| formula | system | functional | remark | energy of adsorption, negative when adsorption is favorable [eV] |
|---|---|---|---|---|
| adsorbed N2 on amorphous SiO2 at an OH coverage of 4.1 groups per nm² | coverage 0.69 per nm², intact | HSE06-D3//r²SCAN+rVV10 | the same calculation in r2SCAN+rVV10 missed its lab check; one small patch, and a learned potential made the glass; the surface is metastable, as it has a lower form | -0.26 |
| C2H6 on fluorinated α-Al2O3(0001) with 15.3 bridging F/nm² | coverage 0.73 per nm², intact | ωB97M-V//r²SCAN+rVV10 | not checked against measurements | -0.18 |
| SiMe3Cl adsorbed on bare Si(100), with buckled dimers (p(2×2)) | coverage 0.85 per nm², intact | HSE06-D3//r²SCAN+rVV10 | the same calculation in r2SCAN+rVV10 missed its lab check; at best metastable, as a reacted form is lower in r2SCAN+rVV10 | -0.83 |